Computed values

gas-phase reaction TaO(NMe2)3 → TaO(NMe2)2 + NMe2 / PBE0-D3(BJ) (remark: not checked against measurements) / BDE at 298 K 367.5 kJ/mol / entropy change of the reaction at 298 K and 1 bar 196 J/(mol K)
γ-indium monoselenide, oxygen-for-selenium substitution (O_Se), at the 3a Wyckoff position with 3 In nearest neighbours, average distance 2.65 Å / DD-RSH-CAM / O–In nearest-neighbour bond length for charge 0 2.12 Å / O off-site displacement, q = 0 0.80 Å
bare TiN(100), reaction RuO4 → RuO3* + O* at a full inhibitor layer of 1,3-dimethylimidazol-2-ylidene (bound by IMe → C5H7N2* + ½ H2; 3.4 per nm²), less one molecule per cell,, 1.78 nm² cell / optB88-vdW//r²SCAN+rVV10 (remark: not checked against measurements; from a constrained structure, not a true saddle; its electronic state is in doubt; other bonds change too) / transition-state energy referenced to the reactants at infinite separation -7.00 eV / ΔE‡ shift of the TS level by the inhibitor (inhibited − uninhibited, best site on each) -0.94 eV
Ir(111) with adsorbed AlCl3 / r²SCAN+rVV10//rev-vdW-DF2 (remark: the same calculation in rev-vdW-DF2 missed its lab check on binding energies) / G_ads (harmonic), 10 Pa, 200 °C -1.18 eV / G_ads (harmonic), 10 Pa, 300 °C -0.93 eV / G_ads (harmonic), 10 Pa, 400 °C -0.68 eV
clean NiSi(010) surface (indexed in Pnma with b as the shortest axis), surface Ni atom (bonded to 4 Si, and to Cl of the adsorbate; 0.2 Å above the adsorbate-free surface's top heavy atom) beside reacted TaCl5 (split into Cl3Ta (on Ni and Si) and 2 × Cl (on Si)), surface concentration Γ = 0.89 nm⁻² / RPBE ΔSCF on r²SCAN+rVV10 geometries (remark: its lab check passed, but had no case like this; the thin slab distorts; the surface is metastable, as it has a lower form; its calibration, in a metal, may not carry over; other products may be lower) / binding energy Eb of the nickel 2p3/2 level with respect to the Fermi energy after calibration to one experimental line 852.85 eV
non-crystalline Si3N4 with 4.3 surface NH2 and 4.3 surface NH per square nanometer, bis(cyclopentadienyl)dimethylhafnium adsorbed on a full inhibitor layer of acetylacetone (enol) (bound by Hacac + NH2* → C5H7O2* + NH3; 3.4 per nm²), in-plane cell area 1.16 nm² / transition-state theory on optB88-vdW//r²SCAN+rVV10 (remark: not checked against measurements; one patch of a glass that a learned potential made; the slab has a lower form; with estimated vibrations) / Arrhenius Ea for molecular desorption at 250 °C 0.81 eV / 150 °C rate constant for desorption as the intact molecule, as log10(k/s⁻¹) 8.1 / 250 °C rate constant for desorption as the intact molecule, as log10(k/s⁻¹) 10.0 / 350 °C rate constant for desorption as the intact molecule, as log10(k/s⁻¹) 11.2
gaseous AlCl3(SMe2), name: trichloro(dimethyl sulfide)aluminium / ωB97M-V without VV10//ωB97X-D3(BJ) / net dipole moment 6.16 D
gaseous S(OH)2, name: dihydroxosulfur / ωB97M-V//ωB97X-D3(BJ) / cation relaxation energy (E_relaxed − E_neutral geometry) -0.51 eV
substitutional Zn at the Si site 3.0 Å below the Co/Si-terminated CoSi(100) surface / r²SCAN+rVV10 on rescaled rev-vdW-DF2 geometries (remark: the same calculation in rev-vdW-DF2 missed its lab check on pure metals; the slab may have a lower magnetic state; the clean slab may be magnetic) / E_f(Zn_Si) with respect to solid Zn and Si 1.28 eV
interstitial Ni inside the layer in free-standing monolayer 2H-WSe2 / rev-vdW-DF2 (remark: the same atoms are lower as another defect; not checked against measurements) / neutral-state formation energy with face-centred cubic nickel as the reference phase 2.29 eV
bare Ru(0001) surface, HCOOH adsorbed, in-plane cell area 1.01 nm² / transition-state theory on rev-vdW-DF2//r²SCAN+rVV10 (remark: this method missed its lab check on desorption) / Arrhenius Ea for molecular desorption at 250 °C 0.76 eV / 150 °C rate constant for desorption as the intact molecule, as log10(k/s⁻¹) 7.6 / 250 °C rate constant for desorption as the intact molecule, as log10(k/s⁻¹) 9.3 / 350 °C rate constant for desorption as the intact molecule, as log10(k/s⁻¹) 10.5 / 450 °C rate constant for desorption as the intact molecule, as log10(k/s⁻¹) 11.3
InP (110) surface, bare before adsorption, with 16.3 × 10¹⁴ Cl atoms/cm² adsorbed, 1.47 nm² slab cell / r²SCAN+rVV10 (remark: a rebuilt layer, which a real surface needn't reach; from a provisional projection) / mean ICOHP in the unmodified structure for the back bonds to In that remain intact when surface P binds 1 added Cl and is lifted -5.06 eV / bond-averaged ICOHP after modification between a lifted surface P bound to 1 added Cl and the In neighbours to which it is still back-bonded -4.71 eV